Simulation summary

bare (100) face of diamond, reconstructed 2×1 with symmetric dimers, Mo atom (bonded to 2 O and 2 Cl, and to 2 C of the surface) of intact adsorbed MoO2Cl2, adsorbed at a surface density of 0.99 × 10¹⁴ per cm²
functional: r2SCAN ΔSCF on r2SCAN+rVV10 geometries
remark: not checked against measurements; partly dissociated, with a bond stretched by over 18%; less sure for a transition metal in a compound
initial-state Mo 3d5/2 binding-energy shift vs. Mo bound to 2 O and 2 Cl in MoO2Cl2(g): -0.59 eV

amorphous SiO2 surface at a coverage of 4.1 OH per nm², Mo atom (in Cl3Mo; bonded to 3 Cl, and to 2 O of the surface) of the adsorbed product of the step O-H* + O-MoCl4* → (O)2MoCl3* + HCl (earlier: MoCl5 binds at O-H and loses Cl as HCl), adsorbed at a surface density of 0.69 × 10¹⁴ per cm²
functional: r2SCAN ΔSCF on r2SCAN+rVV10 geometries
remark: not checked against measurements; one small patch, and a learned potential made the glass; the surface is metastable, as it has a lower form; the product may have lower forms; about the mean of a spin-split line; functionals disagree widely; less sure for a transition metal in a compound
initial-state part of the Mo 3d5/2 shift (relative to Mo bonded to 6 C in gaseous hexacarbonylmolybdenum): 4.31 eV